Calculated properties

At the r2SCAN+rVV10 level, cubic CaNi4Bi12 in Im-3 shows a colour CIELAB (L*) of 83, a colour CIELAB (a*) of 1, a colour CIELAB (b*) of 3 and a colour CIELAB (C*) of 3.